Computed values

When tetragonal BiNd2O2 in No. 139 is calculated with PBEsol, the range of the plasma energy ħω_p over all directions (highest minus lowest) is 5.01 eV.